We ran r²SCAN on Y₂Ru₃PtSi₄ [P-4m2] and found that its imaginary part of the dielectric constant due to interband transitions at 0.5 eV is 49, its imaginary part of the dielectric constant due to interband transitions at 0.75 eV is 32, its imaginary part of the dielectric constant due to interband transitions at 1 eV is 32, its imaginary part of the dielectric constant due to interband transitions at 1.25 eV is 20, its imaginary part of the dielectric constant due to interband transitions at 1.5 eV is 14 and its imaginary part of the dielectric constant due to interband transitions at 2 eV is 15. When Rb₂LaThS₄ [P2/m] is calculated with r2SCAN+rVV10, the spectral reflectance R(λ) at 450 nm is 14 %, the spectral reflectance R(λ) at 550 nm is 12 %, the spectral reflectance R(λ) at 633 nm is 15 % and the spectral reflectance R(λ) at 650 nm is 14 %. We ran r²SCAN on FePd₃Pt₄ [I4/mmm] and found that its CIE L* is 87, its CIELAB a* (+ red, − green) is 1, its yellowness (b*) is 2 and its metric chroma C*ab is 2. We ran r²SCAN on HfMnRuIr [F-43m] and found that its E_form is -0.64 eV atom⁻¹. We ran r²SCAN on LaMg₈Cu₄ [I4/mmm] and found that its nearest-neighbour Cu–Cu distance is 2.66 Å, its distance between the nearest magnesium and copper atoms is 2.77 Å and its distance between the nearest lanthanum and magnesium atoms is 3.32 Å. We ran r2SCAN+rVV10 on calcium polonide [Fm-3m] and found that its V/N is 34.4 Å³/atom. When Ca4PtCu3 [Pmm2] is calculated with r²SCAN, the abs. cross section per particle volume (small sphere in water, 400–700 nm) is 30 μm²/μm³ and the abs. cross section per particle volume (small sphere in water, 700–1350 nm) is 7.8 μm²/μm³. When ordered BaZn₂Ga₁.₅Al₀.₅ [P-4m2] is calculated with r²SCAN, the imaginary part of the dielectric constant due to interband transitions at 0.5 eV is 33, the imaginary part of the dielectric constant due to interband transitions at 0.75 eV is 22, the imaginary part of the dielectric constant due to interband transitions at 1 eV is 22, the imaginary part of the dielectric constant due to interband transitions at 1.25 eV is 21, the imaginary part of the dielectric constant due to interband transitions at 1.5 eV is 20 and the imaginary part of the dielectric constant due to interband transitions at 2 eV is 18. We ran r²SCAN on Zr₃IrGa₅ [P-62m] and found that its abs. cross section per particle volume (small sphere in water, 400–700 nm) is 9.8 μm²/μm³ and its abs. cross section per particle volume (small sphere in water, 700–1350 nm) is 3.7 μm²/μm³. When Hg₂In₂ThI₆ [C2/m] is calculated with r2SCAN+rVV10, the average Bader volume per Hg atom is 42.6 Å3, the average Bader volume per In atom is 33.7 Å3, the average Bader volume per Th atom is 23.0 Å3 and the average Bader volume per I atom is 48.6 Å3. When TaW7 [P4/mmm] is calculated with r²SCAN (remark: metallic, and in good metals electrons carry most of the heat), the electronic thermal conductivity from the Wiedemann–Franz law at room temperature is 140 W/(m K), the Pugh's ductility index (B/G) is 2.10, the compressional wave velocity is 5.14 km/s, the transverse elastic wave velocity vt is 2.78 km/s, the vm is 3.10 km/s, the T_Debye is 365 K and the κ_min is 0.93 W/(m K). We ran r²SCAN on BaAg₂Al₄ [Cmmm] and found that its hyperbolic window width is 0.00 eV and its average interband ε₂ between 800 and 2500 nm is 30.